Computed values

DFT (PBEsol) predicts that YRhPtPd [Pmmm, orthorhombic] (lattice parameters set to ScRhPtPd values) has a density of states within about 0.2 eV of the Fermi energy of 0.934 states/eV per atom, a mean Fermi velocity ⟨vF⟩ of 3.813 10⁵ m/s, a Drude ħω_p (rms average over x, y and z) of 5.487 eV and a direction-averaged ρλ of 7.542 10⁻¹⁶ Ω m².